{"compound": "HfZrO4", "space_group": "P-1", "system": "Ga on Zr's site, an ordered alloy", "method": "DD-RSH-CAM", "d_min(Ga–O), q = +1 [Å]": 1.91, "displacement of Ga from the lattice site in charge state +1 [Å]": 0.21, "d_min(Ga–O), q = -1 [Å]": 1.92, "displacement of Ga from the lattice site in charge state -1 [Å]": 0.17, "d_min(Ga–O), q = -2 [Å]": 1.92, "displacement of Ga from the lattice site in charge state -2 [Å]": 0.30}
{"compound": "rhombohedral YOF", "space_group": "R-3m", "system": "Ga on Y's site", "method": "HSE06 hybrid DFT", "remark": "this charge state isn't settled", "d_min(Ga–O), q = +3 [Å]": 1.85, "displacement of Ga from the lattice site in charge state +3 [Å]": 0.71, "d_min(Ga–O), q = +2 [Å]": 1.87, "displacement of Ga from the lattice site in charge state +2 [Å]": 0.53, "d_min(Ga–O), q = 0 [Å]": 1.88, "displacement of Ga from the lattice site in charge state 0 [Å]": 0.57}
{"compound": "cubic SrTiO₃", "space_group": "Pm-3m, no. 221", "system": "substitutional gallium impurity at the titanium site (Ga_Ti)", "method": "DD-RSH-CAM", "remark": "this charge state isn't settled", "d_min(Ga–O), q = +1 [Å]": 1.84, "displacement of Ga from the lattice site in charge state +1 [Å]": 0.30, "d_min(Ga–O), q = -1 [Å]": 1.99, "displacement of Ga from the lattice site in charge state -1 [Å]": 0.00}
{"compound": "tetragonal PbTiO₃", "system": "substitutional gallium impurity at the titanium site (Ga_Ti)", "method": "r2SCAN meta-GGA", "remark": "this charge state isn't settled", "d_min(Ga–O), q = +1 [Å]": 1.89, "displacement of Ga from the lattice site in charge state +1 [Å]": 0.10}
{"compound": "cubic Sc₂O₃", "system": "substitutional gallium impurity at the scandium site (Ga_Sc), Wyckoff 8a site, 6-fold coordinated by O, mean neighbour distance 2.12 Å", "method": "r2SCAN meta-GGA", "remark": "this charge state isn't settled", "d_min(Ga–O), q = +1 [Å]": 1.98, "displacement of Ga from the lattice site in charge state +1 [Å]": 0.08}
{"compound": "rhombohedral BaTiO3", "space_group": "R3m", "system": "Ga on Ti's site", "method": "r2SCAN meta-GGA", "d_min(Ga–O), q = +1 [Å]": 1.86, "displacement of Ga from the lattice site in charge state +1 [Å]": 0.23, "d_min(Ga–O), q = 0 [Å]": 1.99, "displacement of Ga from the lattice site in charge state 0 [Å]": 0.16}
{"compound": "alpha-quartz SiO₂", "system": "substitutional gallium impurity at the silicon site (Ga_Si)", "method": "r2SCAN meta-GGA", "d_min(Ga–O), q = 0 [Å]": 1.77, "displacement of Ga from the lattice site in charge state 0 [Å]": 0.28, "d_min(Ga–O), q = -1 [Å]": 1.81, "displacement of Ga from the lattice site in charge state -1 [Å]": 0.11}
{"compound": "WO₃", "space_group": "P2₁/c, no. 14", "system": "substitutional gallium impurity at the tungsten site (Ga_W)", "method": "r2SCAN meta-GGA", "remark": "this charge state isn't settled", "d_min(Ga–O), q = -3 [Å]": 1.91, "displacement of Ga from the lattice site in charge state -3 [Å]": 0.07}
{"compound": "alpha-quartz GeO₂", "space_group": "P3₁21, no. 152", "system": "substitutional gallium impurity at the germanium site (Ga_Ge)", "method": "HSE06 hybrid DFT", "d_min(Ga–O), q = +3 [Å]": 1.76, "displacement of Ga from the lattice site in charge state +3 [Å]": 2.04, "d_min(Ga–O), q = 0 [Å]": 1.78, "displacement of Ga from the lattice site in charge state 0 [Å]": 0.28, "d_min(Ga–O), q = -1 [Å]": 1.82, "displacement of Ga from the lattice site in charge state -1 [Å]": 0.06}
{"compound": "ceria (CeO2)", "space_group": "Fm-3m", "system": "Ga on Ce's site", "method": "r2SCAN meta-GGA", "d_min(Ga–O), q = -1 [Å]": 1.96, "displacement of Ga from the lattice site in charge state -1 [Å]": 0.01}
{"compound": "YAG (Y₃Al₅O₁₂)", "system": "substitutional gallium impurity at the yttrium site (Ga_Y)", "method": "r2SCAN meta-GGA", "d_min(Ga–O), q = +1 [Å]": 1.93, "displacement of Ga from the lattice site in charge state +1 [Å]": 0.69, "d_min(Ga–O), q = 0 [Å]": 2.05, "displacement of Ga from the lattice site in charge state 0 [Å]": 0.48, "d_min(Ga–O), q = -2 [Å]": 2.48, "displacement of Ga from the lattice site in charge state -2 [Å]": 0.01}
{"compound": "ferroelectric SrBi₂Ta₂O₉", "system": "substitutional gallium impurity at the bismuth site (Ga_Bi)", "method": "HSE06 hybrid DFT", "d_min(Ga–O), q = 0 [Å]": 1.86, "displacement of Ga from the lattice site in charge state 0 [Å]": 1.56, "d_min(Ga–O), q = -2 [Å]": 2.25, "displacement of Ga from the lattice site in charge state -2 [Å]": 0.13}